Computed values

formula  symmetry  system  functional  remark  result  experiment
orthorhombic Mn₂Co₃NiAu₂N  Fmm2, no. 42  -  r²SCAN  doubtful: it includes the strain energy of another functional's geometry  E_mix (ref. Mn₂Ni₄Au₂N and Mn₂Co₄Au₂N, both I4/mmm) 1.136 meV per atom  -
monoclinic La₃Co₂Ge₄  C2/m, no. 12  (010) surface, 4.2 Å film  HSE06  doubtful: it includes the strain energy of another functional's geometry  specific surface energy 1.12 J/m²  -
triclinic InCuGa₂O₄  P-1, no. 2  S incorporated on the O sublattice (site 2 of 4), 1 in 16  r²SCAN+rVV10  doubtful: it includes the strain energy of another functional's geometry  ΔE_sub 2.27 eV  -
tetragonal RuIrCuAl  P4mm, no. 99  -  GGA-PBEsol  without LO-TO splitting  ω_max(Γ) 337 cm⁻¹  -
ScHfIr2  -  (100) film, about 9 Å thick ({110} on the underlying cubic axes), with Cu for the outermost Ir  r²SCAN  -  WF 3.58 eV  -
tetragonal HfTiMoCu  P4mm, no. 99  neutral Hf monovacancy, 32-atom cell  r²SCAN  -  electronic density of states near the Fermi level (within about 0.4 eV) 0.885 states/eV per atom  -
tetragonal ZrRhAu  I4mm, no. 107  (110) surface, 12.1 Å film  HISS  -  WF 4.22 eV  -
Ba4Ag2O  P21/m  (100) surface, 14.6 Å film  r²SCAN+rVV10  -  calculated energy band gap 0.00 eV  -
orthorhombic Zr₃GaSe  Cmcm, no. 63  -  r²SCAN  -  atomic volume 21.2 Å³ per atom  -
hexagonal Mn₂Fe₅Co  P-6m2, no. 187  -  GGA-PBEsol  -  bulk modulus B 300 GPa  -
Ga2PAs  Pca21  (100) surface, 10.2 Å film  TASK  -  calculated direct band gap 1.636 eV  GaP0.5As0.5 (alloy, F-43m): smallest direct gap 2.04 eV (polycrystal, 1e+17 carriers per cm³, 300 K, electroreflectance)
trigonal YInSe₃  P3m1, no. 156  neutral H in an interstitial position, 35-atom cell  HSE06+D3(BJ)  -  calculated widest gap in the density of states around E_F 1.119 eV; calculated highest occupied to lowest unoccupied eigenvalue gap 0.000 eV  -